PtTe₂ (space group P3̄m1, No. 164), Pt 4f XPS peak, reference: platinum, in space group 225
functional: r2SCAN meta-GGA
binding energy below the Fermi energy: 72.43 eV
core-level shift: 1.36 eV
initial-state core-level shift: 0.89 eV
screening contribution to the core-level shift: 0.48 eV

ZnWN₂ (space group P6₃mc, No. 186), Zn 2p XPS peak, reference: zinc, in space group 194
functional: r2SCAN meta-GGA
binding energy below the Fermi energy: 1022.69 eV
core-level shift: 0.89 eV
initial-state core-level shift: 0.22 eV
screening contribution to the core-level shift: 0.67 eV

TiNiSi-type MnCoSi, Mn 2p XPS peak, reference: ferromagnetic MnP, in space group 62
functional: r2SCAN meta-GGA
binding energy below the Fermi energy: 638.84 eV
core-level shift: 0.14 eV
initial-state core-level shift: -0.28 eV
screening contribution to the core-level shift: 0.43 eV

Hf₃Cu₄Si₂ (space group P6̄2m, No. 189), Cu 2p XPS peak, reference: copper, in space group 225
functional: r2SCAN meta-GGA
binding energy below the Fermi energy: 933.30 eV
core-level shift: 0.60 eV
initial-state core-level shift: 0.82 eV
screening contribution to the core-level shift: -0.22 eV

L12 TiRh₃, Rh 3d XPS peak, reference: rhodium, in space group 225
functional: r2SCAN meta-GGA
binding energy below the Fermi energy: 306.97 eV
core-level shift: -0.23 eV
initial-state core-level shift: -0.42 eV
screening contribution to the core-level shift: 0.19 eV

marcasite CrSb₂, Cr 2p XPS peak, reference: chromium, in space group 229
functional: r2SCAN meta-GGA
binding energy below the Fermi energy: 573.18 eV
core-level shift: -1.08 eV
initial-state core-level shift: -1.42 eV
screening contribution to the core-level shift: 0.34 eV

BaIr₂O₆ (space group P3̄1m, No. 162), Ir 4f XPS peak, reference: iridium, in space group 225
functional: r2SCAN meta-GGA
binding energy below the Fermi energy: 61.77 eV
core-level shift: 0.97 eV
initial-state core-level shift: 1.08 eV
screening contribution to the core-level shift: -0.11 eV

Ca₇Ni₄Sn₁₃ (space group P4/m, No. 83), Ni 2p XPS peak, reference: NiAl, in space group 221
functional: r2SCAN meta-GGA
binding energy below the Fermi energy: 852.49 eV
core-level shift: -0.31 eV
initial-state core-level shift: -0.28 eV
screening contribution to the core-level shift: -0.04 eV

VPd₂ (space group Immm, No. 71), Pd 3d XPS peak, reference: palladium, in space group 225
functional: r2SCAN meta-GGA
binding energy below the Fermi energy: 336.24 eV
core-level shift: 1.16 eV
initial-state core-level shift: 0.70 eV
screening contribution to the core-level shift: 0.46 eV

CrB-type NbB, B 1s XPS peak
functional: HSE06 hybrid DFT
binding energy below the Fermi energy: 187.86 eV

CrIr₃ (space group Pm3̄m, No. 221), Ir 4f XPS peak, reference: iridium, in space group 225
functional: r2SCAN meta-GGA
binding energy below the Fermi energy: 60.40 eV
core-level shift: -0.40 eV
initial-state core-level shift: -0.38 eV
screening contribution to the core-level shift: -0.02 eV

Ti₃SiN₄ (space group Pm3̄m, No. 221), Si 2p XPS peak, reference: silicon, in space group 227
functional: r2SCAN meta-GGA
binding energy below the Fermi energy: 101.06 eV
core-level shift: 2.27 eV
initial-state core-level shift: 3.08 eV
screening contribution to the core-level shift: -0.81 eV

tetragonal Fe2B (space group I4/mcm), Fe 2p core level, reference: LaFePO, in space group 129
functional: r2SCAN meta-GGA
binding energy below the Fermi energy: 707.47 eV
core-level shift: 0.67 eV
initial-state core-level shift: 0.57 eV
screening contribution to the core-level shift: 0.10 eV

Ba₂PtInO₆ (space group R3̄m, No. 166), In 3d XPS peak, reference: indium, in space group 139
functional: r2SCAN meta-GGA
binding energy below the Fermi energy: 442.54 eV
core-level shift: -1.36 eV
initial-state core-level shift: -2.27 eV
screening contribution to the core-level shift: 0.92 eV

Ba₂IrO₄ (space group I4/mmm, No. 139), O 1s XPS peak, reference: IrO2, in space group 136
functional: r2SCAN meta-GGA
binding energy below the Fermi energy: 528.85 eV
core-level shift: -1.15 eV
initial-state core-level shift: -1.50 eV
screening contribution to the core-level shift: 0.35 eV

alpha-WB (space group I41/amd), W 4f7/2 core level
functional: HSE06 hybrid DFT
binding energy below the Fermi energy: 31.81 eV